Computed values

crystal	system	functional	remark	abs(ΔE) between the two domains [eV]
180° domain wall on (010) in ferroelectric orthorhombic Pca2_1 Hf0.5Zr0.5O2 with Al substituted for Hf at the wall	tetragonal pattern conserved, polar layers in registry, cation order in alternating planes along c, ε_biax = -2% perpendicular to the polar axis, q = -1, defect at (0, 0, 0) in fractional coordinates of the non-polar parent cell, 53 Å² of wall per defect	HSE06 on r2SCAN+rVV10 geometries	not checked against measurements; uncorrected for its images' field, which can attract the wall	0.010
Al_Zr–V_O pair at the 180° domain wall lying in the (010) plane of the polar o-phase (Pca2₁) of ZrO2	tetragonal distortion in phase across the boundary, polar layers not offset, net charge +1, pair at nonpolar parent coordinates (0, 0, 0) and (0.25, -0.25, -0.25), O site of coordination number 3, 54 Å² of boundary per pair	PBEsol on r2SCAN+rVV10 geometries	not checked against measurements; uncorrected for its images' field, which can attract the wall	0.101
strontium substituted for hafnium at the head-to-tail 90° domain wall on the (011) plane of HfO2 (space group Pca2_1)	twinning by the b/c axis swap (a,c,b), defect in charge state -2 located at (0, 0, 0) in the cell of the nonpolar parent structure, one per 74 Å² of twin wall	PBEsol on r2SCAN+rVV10 geometries	not checked against measurements; the periodic cell distorts the wall's potential step; uncorrected for its images' field, which can attract the wall	0.000